Calculated properties

Q: What does r2SCAN give for Sc_Si–Cl_C in 4H-SiC (4H polytype, charge 0, on the C site with 4 Si at 1.89 Å and the Si site with 4 C at 1.88 to 1.89 Å, atom: Si with 3 C at 1.85 Å and 2 Si at 2.43 to 2.45 Å, 2.7 Å from the defect)?
A: The Si Bader charge q (ground state) is 1.94 e and the change in Si Bader charge relative to the perfect crystal is -0.79 e.

Q: What does r2SCAN on r2SCAN+rVV10 geometries give for a surface Si atom (bonded to H and 3 N; 0.2 Å below the adsorbate-free surface's top heavy atom) beside reacted SiH2(NHtBu)2 (split into C8H19N2Si (on N and Si), H (on Si) and 2 × H (on N)) on bare (0001) face of beta-Si3N4 (adsorption density 0.67 nm⁻²) (remark: the surface is metastable, as it has a lower form; other products may be lower)?
A: The ground-state QTAIM charge of Si is 2.97 e and the atoms-in-molecules (AIM) charge on Si with the core vacancy present and its charge counted is 2.75 e.

Q: What does r2SCAN on r2SCAN+rVV10 geometries give for a surface Si atom (bonded to 3 Si, and to N of the adsorbate; 1.4 Å below the adsorbate-free surface's top heavy atom) beside reacted Ta(NMe2)5 (split into C8H24FN4Ta (with F from the slab, with no bond to the surface) and C2H6N (on Si)) on F/Si(100)-(2×1) (1 ML, one F per dimer atom) (adsorption density 0.85 nm⁻²) (remark: other products may be lower; less sure, as electrons probably drifted into a level that the hole pulls down)?
A: The atoms-in-molecules (AIM) charge on Si with the core vacancy present and its charge counted is -0.21 e.

Q: What does r2SCAN on r2SCAN+rVV10 geometries give for a Si atom (bonded to H and 3 N) of intact adsorbed SiH(NMe2)3 on TiSi2(001) (Strukturbericht C54, clean surface) (adsorption density 0.64 nm⁻²) (remark: the thin slab distorts; the surface is metastable, as it has a lower form; the hole is probably overscreened in this small cell)?
A: The atoms-in-molecules (AIM) charge on Si with the core vacancy present and its charge counted is 2.73 e and the Bader electrons gained by the adsorbate upon core-hole creation (overestimates the charge transfer) is 0.35.

Task: estimate the r2SCAN on r2SCAN+rVV10 geometries result for a Si atom (in C2H7O2Si; bonded to 2 O and C, and to O of the surface) of the adsorbed product of the step O-SiMe(OMe)2* + H2O → O-SiMe(OH)(OMe)* + MeOH (earlier: SiMe(OMe)3 binds at O-H and loses OMe as MeOH) on amorphous SiO2 with 4.1 OH per nm² (coverage 0.69 per nm²) (remark: one small patch, and a learned potential made the glass; the surface is metastable, as it has a lower form; the product may have lower forms).
Answer: ground-state QTAIM charge of Si 3.10 e, atoms-in-molecules (AIM) charge on Si with the core vacancy present and its charge counted 3.00 e and Bader electrons gained by the adsorbate upon core-hole creation (overestimates the charge transfer) 0.22

Task: estimate the r2SCAN on r2SCAN+rVV10 geometries result for a Si atom (in C2H6ClSi; bonded to 2 C and Cl, and to O of the surface) of reacted SiMe2Cl2 (split into C2H6ClSi (on O) and Cl (on Hf)) on amorphous HfO2 with 6.7 OH per nm² (coverage 0.84 per nm²) (remark: one small patch, and a learned potential made the glass; other products may be lower).
Answer: ground-state QTAIM charge of Si 2.91 e, atoms-in-molecules (AIM) charge on Si with the core vacancy present and its charge counted 2.29 e and Bader electrons gained by the adsorbate upon core-hole creation (overestimates the charge transfer) 0.25

Task: estimate the r2SCAN on r2SCAN+rVV10 geometries result for a Si atom (in C3H9Si; bonded to 3 C, and to 3 Co of the surface) of the adsorbed product of the step SiHMe3 → SiMe3* + H* on Co(0001) (clean surface) (adsorption density 1.19 nm⁻²) (remark: the product may have lower forms).
Answer: ground-state QTAIM charge of Si 1.99 e, atoms-in-molecules (AIM) charge on Si with the core vacancy present and its charge counted 1.06 e and Bader electrons gained by the adsorbate upon core-hole creation (overestimates the charge transfer) 0.87